formula; space group; functional; mean free path of electrons at 300 K in r2SCAN [nm]
RbKCu₄Si₂; R3̄m, no. 166; phonons alone in r2SCAN, at 300 K; 7.9
Zr2SnH; I4/mcm; phonons alone in r2SCAN, at 300 K; 5.5
LaCuZn₄; P6̄m2, no. 187; phonons alone in r2SCAN, at 300 K; 6.6
ScRh₄In₃; Im3̄m, no. 229; phonons alone in r2SCAN, at 300 K; 16.2
LiMgPtIn; F-43m; phonons alone in r2SCAN, at 300 K; 16.8
YZn₂; Imma, no. 74; phonons alone in r2SCAN, at 300 K; 5.4
ordered Mg₀.₄Zn₀.₆Pt; Pmmm, no. 47; phonons alone in r2SCAN, at 300 K; 34.4
Ba₂Al₂I; P6₃/mmc, no. 194; phonons alone in r2SCAN, at 300 K; 4.7
BaPdPb₃; I4mm, no. 107; phonons alone in r2SCAN, at 300 K; 7.5
Li₂Ni₄AlSi; P4/mmm, no. 123; phonons alone in r2SCAN, at 300 K; 16.1
NiAs-type aluminum monophosphide; -; phonons alone in r2SCAN, at 300 K; 14.4
Pd₄Be₃Al; P4/mmm, no. 123; phonons alone in r2SCAN, at 300 K; 15.9
NiGa; P6/mmm, no. 191; phonons alone in r2SCAN, at 300 K; 16.8
B2 LuRh; -; phonons alone in r2SCAN, at 300 K; 45.5
Ca2TlN; Cmcm; phonons alone in r2SCAN, at 300 K; 3.3
KPdPb; P21/m; phonons alone in r2SCAN, at 300 K; 6.3